Calculated properties

When MeOH adsorbed on GaN(0001), with three F for every four top Ga atoms (coverage 0.95 per nm², intact) is calculated with rev-vdW-DF2//r²SCAN+rVV10 (remark: not checked against measurements; the slab has an unscreened polarization field; a bond of the surface opens), the adsorption energy E<sub>ads</sub> (negative = exothermic) is -1.73 eV. When Ru(PhEt)(chd) adsorbed on Ru(10-15) precovered with 5.9 O per nm² (1.69 nm² cell, PhEt: ethylbenzene, chd: 1,3-cyclohexadiene) is calculated with rev-vdW-DF2 (remark: this method missed its lab check on clean surfaces; a bond is so stretched that an adsorbate may be little more than its pieces; the layer rearranges into a higher form than its reference, and a lower one may exist; the search may have missed a lower arrangement of the layer), the E<sub>ads</sub> (negative if bound) is -3.28 eV. When O<sub>2</sub> adsorbed on the Rh(111) surface precovered with 9.9 × 10^14 CO/cm² (surface cell area 1.01 nm²) is calculated with RPBE//rev-vdW-DF2 (remark: the same calculation in rev-vdW-DF2 missed its lab check on clean surfaces), the E<sub>ads</sub> (negative if bound) is 0.10 eV. We ran RPBE//rev-vdW-DF2 on NH<sub>3</sub> on acac-precovered Mo(110) (2.3 acac/nm²) (1.75 nm² cell, acac: acetylacetonate) (remark: the same calculation in rev-vdW-DF2 missed its lab check on clean surfaces; the layer has a lower arrangement that the search missed) and found that its E<sub>ads</sub> (negative if bound) is -0.41 eV. When Al(N(CH<sub>3</sub>)<sub>2</sub>)F<sub>2</sub> on the Al/Ru-terminated RuAl(110) surface is calculated with optB88-vdW//rev-vdW-DF2 (remark: the same calculation in rev-vdW-DF2 missed its lab check), the E<sub>ads</sub> (negative if bound) is -2.35 eV and the E<sub>form</sub> (ref. Al(s), CH<sub>4</sub>(g), NH<sub>3</sub>(g), HF(g), H<sub>2</sub>(g)) is -3.68 eV. We ran RPBE//rev-vdW-DF2 on HCHO adsorbed on the Ir(111) surface precovered with 2.9 × 10^14 CH<sub>2</sub>CHCH<sub>2</sub>/cm² (surface cell area 1.03 nm²) (remark: the same calculation in rev-vdW-DF2 missed its lab check on clean surfaces) and found that its E<sub>ads</sub> (negative if bound) is 0.09 eV. We ran RPBE-D3//r²SCAN+rVV10 on SiMe4 adsorbed on Ge(100)-(2×1), with one OH and one H on each dimer, and every OH on the same side of the row (coverage 0.78 × 10¹⁴ cm⁻², molecular state) (remark: not checked against measurements) and found that its adsorption energy E<sub>ads</sub> (negative = exothermic) is -0.40 eV. When B2H6 adsorbed on amorphous HfO2 with 6.7 F per nm² (coverage 0.84 per nm², intact) is calculated with RPBE-D3//r²SCAN+rVV10 (remark: not checked against measurements; one small patch, and a learned potential made the glass; the surface is metastable, as it has a lower form), the adsorption energy E<sub>ads</sub> (negative = exothermic) is -0.44 eV. We ran rev-vdW-DF2 on AlCl on Al/Rh-terminated RhAl(110) in the presence of preadsorbed oxygen (8.9 × 10¹⁴ atoms/cm²) (surface cell area 1.01 nm²) (remark: this method missed its lab check on clean surfaces; the surface itself rearranges; the layer rearranges into a higher form than its reference, and a lower one may exist; may include a further rebuilding of the surface) and found that its E<sub>ads</sub> (negative if bound) is -4.51 eV and its coverage-induced change in adsorption energy from the clean surface (positive if weaker) is -1.48 eV. When CH3NC(CH3)NCH2 adsorbed on Ni/Si-terminated NiSi(010) (axes b < a < c) is calculated with optB88-vdW//rev-vdW-DF2 (remark: the same calculation in rev-vdW-DF2 missed its lab check), the E<sub>ads</sub> (negative if bound) is -3.83 eV and the formation energy relative to CH<sub>4</sub>(g), NH<sub>3</sub>(g) and H<sub>2</sub>(g) is 2.19 eV. When Ni(iPr-amd)2 adsorbed on Al/Ni-terminated NiAl(110) precovered with 8.5 H per nm² (1.64 nm² cell, iPr-amd: N,N'-diisopropylacetamidinate) is calculated with r²SCAN+rVV10//rev-vdW-DF2 (remark: the same calculation in rev-vdW-DF2 missed its lab check on clean surfaces), the E<sub>ads</sub> (negative if bound) is -1.57 eV and the coverage-induced change in adsorption energy from the clean surface (positive if weaker) is 0.66 eV. When SiMe3(NHSiMe3) adsorbed on Si(100)-(2×1), with one F on each dimer atom (coverage 0.85 × 10¹⁴ cm⁻², molecular state) is calculated with r²SCAN+rVV10 (remark: not checked against measurements), the adsorption energy E<sub>ads</sub> (negative = exothermic) is -0.48 eV. We ran RPBE//rev-vdW-DF2 on SiBr2 adsorbed on Mo/Si-terminated tetragonal MoSi2(110) (remark: the same calculation in rev-vdW-DF2 missed its lab check; some starts fell apart, so it may be short-lived) and found that its E<sub>ads</sub> (negative if bound) is -1.96 eV and its formation energy relative to HBr(g), SiH<sub>4</sub>(g) and H<sub>2</sub>(g) is -2.10 eV. When Al(N(CH3)2)2(acac) adsorbed on Al-terminated Ni2Al3(10-11) (acac: acetylacetonate) is calculated with optB88-vdW//rev-vdW-DF2 (remark: the same calculation in rev-vdW-DF2 missed its lab check), the E<sub>ads</sub> (negative if bound) is -3.73 eV and the E<sub>form</sub> (ref. Al(s), CH<sub>4</sub>(g), H<sub>2</sub>O(g), NH<sub>3</sub>(g), H<sub>2</sub>(g)) is 2.60 eV.